Computed values

[r²SCAN+U] iron titanium oxide Fe17Ti6O32 (space group P1): B0 = 152 GPa
[r²SCAN] cubic perovskite CrO3Sr (space group Pm-3m): B0 = 194 GPa; vs experiment: bulk modulus 178 GPa (perovskite, 298 K, high-pressure x-ray diffraction)
[r²SCAN+rVV10] PO2F (space group P21): B0 = 25 GPa
[r²SCAN+rVV10] scandium chromium telluride ScCr3Te6 (space group P-31c): B0 = 45 GPa
[r²SCAN] intermetallic Ti5Mn3Co2 (space group R-3m): B0 = 197 GPa
[r²SCAN] MnCoB (space group Pnma): B0 = 201 GPa
[r²SCAN+rVV10] BC2Sr (space group Pnma): B0 = 99 GPa
[r²SCAN] rhenium silicide Re2Si (space group Pbam): B0 = 316 GPa